Computed values

reaction 2 RuCl4(g) + 7 SiH4(g) → Ru2Si3(s) + 4 SiCl2(g) + 14 H2(g) by optB88-vdW//rev-vdW-DF2 (remark: this method missed its lab check, putting depositions too far uphill) => ΔE_rxn (electronic) -7.39 eV, reaction free energy at 200 °C with each gas at 1 bar -12.85 eV, reaction free energy at 300 °C with each gas at 1 bar -13.87 eV, reaction free energy at 400 °C with each gas at 1 bar -14.91 eV
vacant O site at the 180° domain wall lying in the (010) plane of the polar o-phase (Pca2₁) of HfO₂, with the tetragonal pattern reversed and the polar layers in register, which is locally Pbca, at +1% biaxial strain across the polar axis, charge +2, defect at (0.25, 0.25, 0.25) of the non-polar parent's cell, 4-fold O site, one defect per 53 Å² of wall, wall moving with oxygen crossing the cation plane by PBEsol on r2SCAN+rVV10 geometries (remark: not checked against measurements; uncorrected for its images' field, which can attract the wall) => Ea for the wall step through the defect, easier direction 1.217 eV, barrier to the wall stepping through the defect in the less favourable direction 1.247 eV, overall barrier to wall passage through the defect, lower-barrier direction 1.296 eV, ΔE_barrier for the DW to pass the defect, overall, harder direction 1.296 eV
CH3CH(CH3)NCHCNC(CH2)CH3 adsorbed on Ni(111) by r2SCAN+rVV10//rev-vdW-DF2 (remark: the same calculation in rev-vdW-DF2 missed its lab check; its magnetic state may differ from rev-vdW-DF2's) => ΔE_form with CH₄, NH₃ and H₂ gases as the energy reference 7.69 eV
Cl/Ge(001)-(2×1), reaction P(SiH3)3(g) + Cl* → P(SiH3)2* + SiH3Cl(g) (exchange with a surface group; the two bonds swap partners) at a surface Ge atom, periodic surface cell, 2.56 nm² by transition-state theory on ωB97M-V//r2SCAN+rVV10 with a CCSD(T) cluster correction (remark: not checked against measurements) => log₁₀ of the rate of crossing the barrier from the gas, per free site, in s⁻¹, at p = 1 Torr and T = 300 °C -3.2, log₁₀ of the rate of crossing the barrier from the gas, per free site, in s⁻¹, at p = 1 Torr and T = 400 °C -2.9, log₁₀ of the rate of crossing the barrier from the gas, per free site, in s⁻¹, at p = 1 Torr and T = 500 °C -2.7, log k (base 10, s⁻¹) referenced to the adsorbed state, T = 300 °C 5.6, log k (base 10, s⁻¹) referenced to the adsorbed state, T = 400 °C 6.4, log k (base 10, s⁻¹) referenced to the adsorbed state, T = 500 °C 7.0